Task: estimate the r2SCAN+U+rVV10 result for trigonal Ni4MnRe4As2TeO28 in P312, trigonal (remark: the magnetic order is undecided).
Answer: largest atom-resolved magnetic moment 2.52 μ_B, Js 0.02 T and E(lowest non-FM order) − E(FM) -4 meV per magnetic atom

Q: What does r²SCAN give for tetragonal Ba4Zr3TiO12 in I4mm, tetragonal?
A: The V/N is 14 Å³ per atom.